DFT results

Ni12PtSb3 (P4/mmm)
functional: DFT-LDA
density of states N(E) averaged over approximately EF ± 0.4 eV: 1.169 states/eV per atom

InAu2Lu2 (P4/mbm)
functional: DFT (PBEsol)
remark: doubtful
density of states N(E) averaged over approximately EF ± 0.2 eV: 0.554 states/eV per atom

HgF2 (Fm-3m), (110) surface, 21.5 Å film
functional: DFT-LDA
calculated lowest direct band-gap energy E_dir: 0.767 eV

GaCuY2 (P4/mmm), Hg_Ga, 1 out of 8
functional: HSE06 hybrid DFT
remark: doubtful: it includes the strain energy of another functional's geometry
ΔE_sub: 0.23 eV

PdAu2Sn6 (C2/m), (100) surface, 15.1 Å film
functional: vdW-DF-cx
calculated energy band gap: 0.00 eV

Ruddlesden–Popper V2Sr3O7
functional: PBEsol+DMFT
largest persistent d-electron local moment in the paramagnet: 0.426 Bohr magnetons
largest unscreened (instantaneous) d-shell local moment: 1.574 Bohr magnetons

W2P3 (C2/m)
functional: r2SCAN meta-GGA
atomic volume: 15.6 Å³/atom

CaSrGe (100) (P4/nmm), 22.0-Å-thick slab
functional: HISS
ionization potential: 3.01 eV